Simulation summary

alpha-quartz germanium dioxide, Zn replacing Ge by DFT-HSE06 (remark: this charge state isn't settled) → shortest Zn–O separation, defect charge +4 1.99 Å, distance of the Zn atom from the lattice site, charge +4 2.47 Å, shortest Zn–O separation, defect charge +2 1.83 Å, distance of the Zn atom from the lattice site, charge +2 1.94 Å, shortest Zn–O separation, defect charge -1 1.87 Å, distance of the Zn atom from the lattice site, charge -1 0.37 Å
dissociation of TaNF4* into TaNF3* and F* on N-terminated ε-TaN(10-11) by harmonic transition-state theory on optB88-vdW//rev-vdW-DF2 (remark: the same calculation in rev-vdW-DF2 missed its lab check on barriers) → log10 of the forward rate constant in s⁻¹ at 200 °C 10.2, log10 of the forward rate constant in s⁻¹ at 300 °C 10.7, log10 of the forward rate constant in s⁻¹ at 400 °C 11.0, log₁₀(k_−1/s⁻¹), reverse step, per site with θ = 1 for each reacting adsorbate, T = 300 °C 1.0
amorphous In-Zn oxide (In:Zn = 1:2), O atom (bonded to 1 In and 3 Zn; 3.10 Å from the defect) at interstitial H (charge -1; as a hydroxyl; nearest metals Zn at 2.4 Å, In at 2.4 Å, In at 2.8 Å, Zn at 3.0 Å and In at 3.0 Å) by LAK on r²SCAN geometries (remark: such values missed their lab check; a learned potential made the glass; it may ionize in a larger cell; metals trap two of the electrons, and in HSE06 such forms are almost never as stable as charge +1) → ¹⁷O quadrupolar coupling constant C_Q -3.41 MHz
amorphous InGaZnO4 of low density (5.24 g/cm³), O atom (bonded to 1 In and 2 Ga; 3.85 Å from the defect) at an O vacancy holding one H (charge +1; as H on metal; the missing O was bonded to 2 Ga and 2 Zn; nearest metals Ga at 1.8 Å, Ga at 1.9 Å, Zn at 2.6 Å, Zn at 3.3 Å and Zn at 3.6 Å) by LAK on r²SCAN geometries (remark: such values missed their lab check; a learned potential made the glass) → ¹⁷O quadrupolar coupling constant C_Q 4.76 MHz
Si on the Al sublattice at the Σ5 (310)[001] symmetric tilt GB of θ-phase CuAl2, solute coverage of one atom per 0.91 nm² by DFT-r2SCAN (remark: not checked against measurements) → Rice-Wang strengthening energy per solute atom (positive = strengthening, negative = embrittling), solute in its most stable site on either fracture surface -0.26 eV, areal change in separation energy caused by the solute, for the most favorable site on either fracture surface -0.05 J/m^2, free surface segregation energy E_seg (bulk CuAl2 substitutional reference, solute in its lowest-energy site on either fracture surface, exothermic negative) -0.48 eV
P21/c monoclinic phase of ZrO2 with Mg dopants on 3.12% of cation sites and Nb co-dopants on 6.25%, stress-free, Zr29Nb2MgO64 SQS supercell, one configuration by r²SCAN+rVV10 (remark: not checked against measurements) → BH 164 GPa, modulus of rigidity (Hill average) 90 GPa
YAl3N4 in Cm, Co on Al's site, an ordered alloy, on the 2a site with 4 N neighbours at a mean 1.96 Å by DFT-HSE06 (remark: this method missed its lab check on levels) → ZPL position for electron capture by a center of charge 0 2.43 eV, relaxation energy E_rel (electron capture, initial charge 0) 0.68 eV, ⟨ħω⟩ (e⁻ capture, initial q = 0) 76 meV, S (Huang–Rhys, lower bound) for e⁻ capture at q = 0 8.9, configuration-coordinate crossing-point barrier for electron capture by the 0 charge state 1.13 eV, luminescence band maximum for radiative capture of an electron by the defect with charge 0 1.75 eV
TiRh3 in Pm-3m by LAK (remark: not checked against measurements) → specific Sharvin conductance, (001) plane 1.03 ×10¹⁵ S/m², specific Sharvin conductance, (110) plane 1.02 ×10¹⁵ S/m², specific Sharvin conductance, (111) plane 1.05 ×10¹⁵ S/m², average Sharvin conductance per unit area over all plane orientations 1.03 ×10¹⁵ S/m²
vapor-phase oxidative addition (OA) step RuH2(PF3)3 + H2 → RuH4(PF3)3 by ωB97M-V//ωB97X-D3(BJ) (remark: this method missed its lab check on activation energies) → H(TS) − ΣH(isolated starting reactants) at 298 K for step 2 of 2 on the singlet path -66.5 kJ mol⁻¹
TiCl4 on p(2×2)-O/Ru(0001), 0.25 ML O in hcp hollows, undissociated, 0.99 molecules/nm² by r²SCAN+rVV10 (remark: partly dissociated, with a bond stretched by over 18%; at best metastable, as a reacted form is lower in r2SCAN+rVV10; a bond of the surface opens) → adsorption-induced deformation energy of the surface 2.74 eV, adsorbate strain energy (distortion/interaction analysis) 3.54 eV, interaction energy between the distorted adsorbate and distorted surface -9.15 eV, ΔEc,nl on adsorption (nonlocal dispersion term) -0.78 eV, adsorption-induced change in zero-point energy 0.02 eV, highest adsorbate harmonic frequency 785 1/cm
the reaction W(Cp)* → W* + (Cp)* on W(110) by harmonic transition-state theory on optB88-vdW//rev-vdW-DF2 (remark: the same calculation in rev-vdW-DF2 missed its lab check on barriers; no saddle, and the path may rise further) → log10 of the forward rate constant in s⁻¹ at 200 °C 9.1, log10 of the forward rate constant in s⁻¹ at 300 °C 9.5, log10 of the forward rate constant in s⁻¹ at 400 °C 9.8, log₁₀(k_−1/s⁻¹), reverse step, per site with θ = 1 for each reacting adsorbate, T = 300 °C 10.8
CoYC2 in Amm2, no. 38, r2SCAN-optimized geometry with lattice parameters a < b < c by r²SCAN + spin-orbit coupling → (ρ₀λ)_a, constant mean free path 21.6 ×10⁻¹⁶ Ω m², resistivity–mean free path product for transport along b, constant-λ approximation 32.9 ×10⁻¹⁶ Ω m², product of bulk resistivity and electron mean free path for current along c, with constant mean free path 33.9 ×10⁻¹⁶ Ω m², ρ·λ (constant-MFP model, with ρ taken as 3/Tr σ) 28.2 ×10⁻¹⁶ Ω m²
amorphous indium gallium zinc oxide with an atomic ratio of In:Ga:Zn = 1:2:1, O atom (bonded to 1 In, 1 Ga and 1 Zn; to 1 In, 2 Ga and 1 Zn without the defect; 2.09 Å from the defect) at interstitial H (charge +1; as a hydroxyl; nearest metals Zn at 2.4 Å, In at 2.6 Å, In at 2.6 Å, Ga at 2.9 Å and Ga at 3.0 Å) by LAK on r²SCAN geometries (remark: such values missed their lab check; a learned potential made the glass) → ¹⁷O quadrupolar coupling constant C_Q 4.19 MHz
the reaction Al(N(CH3)2)3F* → Al(N(CH3)2)3* + F* on Al/Ir-terminated IrAl(110) by r²SCAN+rVV10//rev-vdW-DF2 (remark: this method puts whole depositions too far uphill) → reaction energy at infinite separation of the adsorbed species 0.69 eV
gaseous LaF, name: lanthanum monofluoride by r²SCAN-D4//ωB97X-D3(BJ) (remark: not checked against measurements) → vertical electron affinity (VEA) 0.72 eV, EA_ad 0.70 eV, vertical detachment energy of the anion 0.79 eV
gallium nitride, Mg–vacancy complex (Mg_Ga–V_N), charge +1, spin 1/2, about Cs symmetry, nucleus: Ga with 4 N at 1.93 to 2.00 Å, 5.29 Å from the atom with the most spin, mean of 2 alike by DFT-HSE06 (remark: this charge is never the stable one; rough, as it's sensitive to the k-mesh; the isotropic part lacks core polarization) → gallium-69 contact hyperfine constant 16.3 MHz, dipolar hyperfine coupling T(⁶⁹Ga) (A∥ = A_iso + 2T) 1.56 MHz
bare AlN(10-10), etch step SOCl2(g) → Cl (on 1 Al) + SOCl (on 1 Al and 1 N) (SOCl2 breaking its S-Cl bond), 0.93 nm² cell by HSE06-D3(BJ)//r²SCAN+rVV10 → theoretical gap between the highest occupied and lowest unoccupied levels of the thin slab before reaction, including surface states 3.89 eV, highest occupied level of the slab relative to the vacuum level before reaction -6.34 eV, lowest unoccupied level of the slab relative to the vacuum level before reaction -2.45 eV, theoretical band gap of the thin slab with adsorbed products, including surface states 3.88 eV
gas-phase reaction MoI3 + NH3 → MoI2(NH2) + HI by ωB97M-V//PBE0-D3(BJ) (remark: not checked against measurements; the barrier from the reactants' complex may be much higher) → single-step enthalpy barrier at 298 K from separated reactants 64.3 kJ mol⁻¹, single-step activation free energy from separated reactants at 298 K and 1 bar 103 kJ mol⁻¹, single-step activation free energy from separated reactants at 500 K and 1 bar 131 kJ mol⁻¹, single-step activation free energy from separated reactants at 700 K and 1 bar 158 kJ mol⁻¹
bare Cu(111), inhibitor layer of HCOOH (bound by HCOOH → CHO2* + ½ H2), 1.48 nm² cell, 0.7 molecules per nm² by r²SCAN+rVV10 → average O-Cu bond length to the surface 1.98 Å, mean Bader charge of the largest adsorbed fragment of a molecule -0.66 e, change in cell dipole moment relative to the uninhibited surface, positive with the positive end outward 0.10 e Å
cubic boron arsenide, Ni replacing B, within the relaxation time approximation at 300 K, 1 × 10^20 defects per cm^3, each with charge -1 and 2 unpaired electrons, no scattering by free carriers by HSE06 (partly with r²SCAN force constants) + T-matrix and Boltzmann transport (remark: the same calculation in r2SCAN missed its lab check on dopants that give free carriers; leaves out scattering by the defect's spin or reorientation; from a small supercell, whose images affect the defect strongly; rough, as an atom is too loosely held to be harmonic) → phonon frequency f_50 at 50% of the accumulated κph 5.6 THz, Λph at 50% cumulative κph 64 nm
gaseous Hf(MeCp), name: (methylcyclopentadienyl)hafnium by binary-encounter-Bethe (BEB) theory on Hartree-Fock orbitals with an ωB97M-V threshold (remark: not checked against measurements; its ionization threshold is unsure; Hartree-Fock's electronic state may differ from DFT's) → maximum of the total ionization cross section σ_ion(E) for electron collisions 19.3 Å², electron ionization (EI) cross-section peak energy 64 eV
bare Mo(110), reaction Ta(NtBu)(NMe2)3 → Ta(NtBu)(NMe2)2* + NMe2* (Ta(NtBu)(NMe2)3 = (tert-butylimido)tris(dimethylamido)tantalum), 1.12 nm² cell by rev-vdW-DF2//r²SCAN+rVV10 (remark: not checked against measurements) → energy change of reaction from isolated reactants to adsorbed products -4.00 eV
gaseous Rh(OH)2, name: dihydroxorhodium by binary-encounter-Bethe (BEB) theory on Hartree-Fock orbitals with an ωB97M-V threshold (remark: not checked against measurements; Hartree-Fock's electronic state may differ from DFT's) → total electron-impact ionization cross section Q_ion(10 eV) 0.0297 Å², total electron-impact ionization cross section Q_ion(12 eV) 0.159 Å², total electron-impact ionization cross section Q_ion(15 eV) 0.850 Å², total electron-impact ionization cross section Q_ion(20 eV) 2.48 Å², total electron-impact ionization cross section Q_ion(30 eV) 5.04 Å², total electron-impact ionization cross section Q_ion(50 eV) 7.39 Å²
SiO2 (amorphous, densified), reaction Si-O + H2O → Si-OH + H-O of one molecule with one Si-O bond, one site chosen for a low-lying TS, d(Si–O) = 1.65 Å, ∠Si–O–Si = 123°, 4 O on the attacked Si, 2 Si on the leaving O by rev-vdW-DF2 on r²SCAN+rVV10 geometries (remark: barely checked against measurements; the glass is a bond-switching model; probably about 0.2 eV too low, to judge by coupled cluster on molecules) → energy of the transition state with respect to the separated reactants (free molecule and glass) 0.20 eV, ΔE‡ relative to the molecule's lowest minimum beside the bond 0.49 eV